Computed values

Within GGA-PBEsol, a neutral Se monovacancy (site 4 of 4) in a sheet of V₃WSe₈ (36-atom cell) is found to have an E_vac − EF of 5.26 eV.
Se replacing As (site 3 of 3) in AlGa₅As₃Sb₃ (No. 8) (1 in 9) was studied in PBEsol+D3, where its calculated largest Eg near the Fermi energy equals 0.222 eV and its calculated HOMO-LUMO energy gap ΔEHL equals 0.000 eV.
The (101) surface of Hf3Zn2 (P4/mmm) (12.7 Å film) was studied in HISS, where its density of states within about 0.2 eV of the Fermi energy equals 0.583 states/eV per atom.
A (100) slab of AlGa₂As₃ (No. 5) (18.0 Å film) was studied in HSE06 hybrid DFT, where its avg. NN distance rNN equals 2.448 Å, its extent of the slab's atomic coordinates along the surface normal equals 16.54 Å and its separation of the closest pair of atoms equals 2.421 Å.
Within r²SCAN+SOC, Ga substituting for Si in YRh4Si2 (P42/mnm) (1 in 8) (remark: doubtful: it includes the strain energy of another functional's geometry) is found to have an energy of substitution of 0.91 eV.
Measurements on B6P (R-3m) find a formation enthalpy of -0.19204 eV/atom (298 K, from white phosphorus; uncertainty up to 25 kcal/mol; assumed Debye temperature used, vapour equilibrium). Within WC, B6P (R-3m) (remark: doubtful: it includes the strain energy of another functional's geometry) is found to have an enthalpy of formation of -0.29 eV per atom.
Li₂MgSiSe₃S (No. 8) was studied in HSE06 hybrid DFT, where its calculated band gap equals 3.47 eV.
A (0001) slab of AgRu₂Y₄ (about 8 Å thick (on the ordered crystal's own axes)) was studied in HSE06 hybrid DFT, where its E_vac − EF equals 2.65 eV.
Within PBEsol+SOC, a (110) slab of AgNiPt₄ (No. 123) (5.8 Å film) (remark: doubtful) is found to have a net magnetic moment μ of 0.12 μB per atom.
Within MVS, Bi substituting for S in a sheet of SnSSe (1 in 12) is found to have a net spin magnetisation per cell of 1 μ_B and a largest local magnetic moment (spin contribution) of 0.363 μ_B.
CoFe₃V₄Ta₄ (No. 125) was studied in r2SCAN meta-GGA, where its D_calc equals 11.35 g/cm^3, its avg. NN distance rNN equals 2.459 Å, its a equals 5.834 Å, its c equals 9.918 Å, its average distance d_avg from Co to the 10 nearest atoms equals 2.448 Å and its average distance d_avg from Fe to the 10 nearest atoms equals 2.525 Å.
As replacing Pd (11-fold site) in Pd₂Ge (No. 157) (1 in 18) was studied in r2SCAN meta-GGA, where its energy of substitution equals 1.91 eV.